First-principles data

Compound  Space group  Method  Remark  HgSe–HgS mixing energy (F$\bar{4}$3m endmembers as reference) [meV atom⁻¹]
ordered HgSe$_{0.75}$S$_{0.25}$  P$\bar{4}$3m  HSE06  doubtful: it includes the strain energy of another functional's geometry  5.991